Simulation summary

| formula | case | theory | remark | activation energy from the adsorbed reactant [eV] | transition-state energy relative to the separately adsorbed products [eV] |
|---|---|---|---|---|---|
| surface reaction HCOOH* → CHOH* + O* on the (111) face of iridium at an initial methylcyclopentadienyl (MeCp) coverage of 1.9 nm⁻² | A = 1.61 nm² | optB88-vdW//rev-vdW-DF2 | the same calculation in rev-vdW-DF2 missed its lab check on clean surfaces' barriers | 0.74 | 0.58 |